DFT results

ordered Zr$_{0.75}$Ti$_{0.25}$O$_2$ (space group I$\bar{4}$2m, tetragonal)
functional: r2SCAN with spin–orbit coupling
E$_g$ (r2SCAN+SOC): 3.87 eV

ZnIrTi$_4$ (space group C2/m, monoclinic)
functional: r2SCAN
avg. Im ε$_{inter}$ for λ from 800 to 2500 nm: 39

α-CaAlF5 (space group C2/c)
functional: r2SCAN shifted to the HSE06 gap
n$_∞$: 1.38
clamped-ion dielectric permittivity ε(∞): 1.91
real refractive index (589 nm): 1.39
Δn (long-wavelength limit): 0.004
optical birefringence at 589 nm: 0.004
Abbe value: 120

Cu$_2$Pt$_5$Pd$_5$ (space group C2/m, monoclinic)
functional: r2SCAN
per-atom electron population of the occupied Pd(4d) states: 9.3
band center ε_4d − E$_F$ of occupied Pd states: -2.82 eV
per-atom electron population of the occupied Pt(5d) states: 9.0
band center ε_5d − E$_F$ of occupied Pt states: -3.13 eV
per-atom electron population of the occupied Cu(3d) states: 9.7
band center ε_3d − E$_F$ of occupied Cu states: -2.14 eV

SnZrGe (space group Cmcm, orthorhombic)
functional: r2SCAN
N_4d(E$_F$) of Zr in states/(eV·Zr atom): 0.42
N_5s(E$_F$) of Sn in states/(eV·Sn atom): 0.046
N_5p(E$_F$) of Sn in states/(eV·Sn atom): 0.079
N_4s(E$_F$) of Ge in states/(eV·Ge atom): 0.037
N_4p(E$_F$) of Ge in states/(eV·Ge atom): 0.14

VSr$_2$O$_4$ (space group P2$_1$/c, monoclinic)
functional: r2SCAN+U
elastic stiffness constant C$_{46}$: -9.0 GPa

NpCrHgO$_6$ (space group C2/c, monoclinic)
functional: r2SCAN
effective valence band density of states (300 K): 4.7e+19 cm^-3
valence-band separation E$_{v1}$ − E$_{v2}$ within the VBM spin channel: 0.17 eV
ΔE to VB top of opposite spin: 0.87 eV

KPdTl (space group P21/m)
functional: r2SCAN
formation enthalpy: -0.24 eV/atom

AlNa$_3$Sb$_2$ (space group Ibam, orthorhombic)
functional: r2SCAN+rVV10
avg. Bader charge (Na): 0.81 e
avg. Bader charge (Al): 1.60 e
avg. Bader charge (Sb): -2.02 e

In$_2$ZnPt$_2$ (space group P$\bar{3}$m1, trigonal)
functional: r2SCAN
L* value: 73
a*: -4
CIE 1976 b* coordinate: -9
colour coordinate C* (CIELAB): 10

YPdSn2 (space group P4/nmm)
functional: r2SCAN
V$_{zz}$(Y): 0.54 ×10²¹ V/m²
EFG asymmetry parameter η at the Y site: 0.00
V$_{zz}$(Pd): -1.75 ×10²¹ V/m²
EFG asymmetry parameter η at the Pd site: 0.00
Pd NQCC (absolute value): 27.9 MHz
highest nuclear quadrupole resonance frequency of palladium: 8.37 MHz

MnNaKO$_2$ (space group Cccm, orthorhombic)
functional: r2SCAN+U
first-order pressure coefficient of the electronic gap: 62.0 meV/GPa
computed volumetric deformation potential of the energy gap: -3.39 eV
computed direct-gap volume deformation potential a$_V$: -3.62 eV
log-log slope of magnetic moment versus volume: 0.11
K: 54.7 GPa